At the DFT (PBEsol) level, SrScIr4 (F-43m, no. 216) shows an average DOS within approximately ±0.4 eV of the Fermi level of 0.771 states/eV per atom.
According to DFT (r2SCAN), the (100) surface of TiW2 (C2/m) (11.8 Å film) (remark: doubtful: it includes the strain energy of another functional's geometry) has a surface energy γ of 3.1 J/m^2.
According to DFT (PBE), ordered Sn0.5Si0.5O2(010) surface (Cmmm, no. 65) (film thickness 6.5 Å) has a calculated band gap of 1.5 eV.
At the optB88-vdW level, the (100) surface of SnGeO4 (P-421m) (9.2 Å film) (remark: doubtful: it includes the strain energy of another functional's geometry) shows a surface energy γ of 1.1 J/m^2.